Sc$_2$Co$_2$Si (Immm, no. 71) was studied in PBEsol, where its lowest Γ-point phonon frequency excluding acoustic modes (imaginary reported as negative) equals 158.9 cm^-1. Within PBEsol, ordered In$_{0.6}$Al$_{0.4}$P (Cm, no. 8) is found to have a lowest Γ-point phonon frequency excluding acoustic modes (imaginary reported as negative) of 61.25 cm^-1. Within PET-MAD-S 1.6 (machine-learned potential), CaY$_8$ (I4/mmm, no. 139) is found to have a lowest Γ-point phonon frequency excluding acoustic modes (imaginary reported as negative) of 93.24 cm^-1. Within PBEsol, Li$_2$PbGeSe$_4$ (I$\bar{4}$2m, no. 121) is found to have a lowest Γ-point phonon frequency excluding acoustic modes (imaginary reported as negative) of 16.00 cm^-1. Au$_2$GeSb (Pmmn, no. 59) was studied in PBEsol, where its lowest Γ-point phonon frequency excluding acoustic modes (imaginary reported as negative) equals 24.55 cm^-1. Ti$_2$Nb$_2$C$_3$ (C2/m, no. 12) was studied in PBEsol, where its lowest Γ-point phonon frequency excluding acoustic modes (imaginary reported as negative) equals 192.3 cm^-1. Y3NiIn2Ga3 (P-62m) was studied in MACE-MPA-0 (machine-learned potential), where its lowest Γ-point phonon frequency excluding acoustic modes (imaginary reported as negative) equals 69.28 cm^-1. TaRh$_4$Al$_5$ (P4/mmm, no. 123) was studied in PBEsol, where its lowest Γ-point phonon frequency excluding acoustic modes (imaginary reported as negative) equals 71.79 cm^-1.